Calculations on Co₂Mg₅O₇ in C2/m with r2SCAN+U yield a net magnetic moment μ of 0.00 μ_B/atom.